Computed values

Task: estimate the HSE06 result for a substitutional Cr impurity at the Sn site in rutile stannic oxide (charge +1, spin 1/2, about D2h symmetry, nucleus: Cr with 6 O at 1.89 to 1.90 Å, part of the defect and with the most spin) (remark: not checked against measurements; the ground state is unsure).
Answer: ⁵³Cr quadrupole coupling constant -33.3 MHz and η_EFG 0.21